[DFT-PBE] MoW in #74, (010)-oriented surface, 6.7 Å thick (remark: doubtful: it includes the strain energy of another functional's geometry): surface formation energy = 3.1 J/m^2
[revPBE] alpha-gallia, (0001)-oriented surface, 9.0 Å thick (remark: doubtful: it includes the strain energy of another functional's geometry): surface formation energy = 1.1 J/m^2
[DFT-PBEsol] Sn3Cu2AuNi6 in #164, (10-10)-oriented surface, 7.3 Å thick: surface formation energy = 1.4 J/m^2
[DFT-PBEsol] rock-salt silver(I) chloride in #225, (001)-oriented surface, 14.0 Å thick (remark: doubtful: it includes the strain energy of another functional's geometry): surface formation energy = 0.2 J/m^2
[PBE+D3] GaInO3 in #148, (0001)-oriented surface, 18.6 Å thick (remark: doubtful: it includes the strain energy of another functional's geometry): surface formation energy = 1.4 J/m^2
[DFT-PBEsol] lithium iron arsenide in #129, (100)-oriented surface, 7.6 Å thick (remark: doubtful: it includes the strain energy of another functional's geometry): surface formation energy = 1.4 J/m^2
[DFT-PBEsol] Ti3CN2 in P-3m1, (10-10) surface, 7.9 Å film (remark: doubtful: it includes the strain energy of another functional's geometry): surface formation energy = 3.4 J/m^2
[DFT-PBEsol] Fe2P-type Pt2Ge, (10-10)-oriented surface, 11.7 Å thick: surface formation energy = 1.6 J/m^2
[DFT-r2SCAN] ZnSn2O3 in #12, (100)-oriented surface, 4.4 Å thick: surface formation energy = 0.6 J/m^2
[MACE-MPA-0 (machine-learned potential)] rock-salt GeC in Fm-3m, (001) surface, 10.9 Å film: surface formation energy = 0.4 J/m^2
[DFT-r2SCAN] InKS2 in #166, (11-20)-oriented surface, 5.8 Å thick: surface formation energy = 0.4 J/m^2
[DFT-r2SCAN] CsCl-type potassium iodide, (110)-oriented surface, 15.4 Å thick (remark: doubtful: it includes the strain energy of another functional's geometry): surface formation energy = 0.2 J/m^2 [expt.: KI (Fm-3m): surface energy 0.139 J/m² ((001) face, extrapolated to 0 K, cleavage or contact angle)]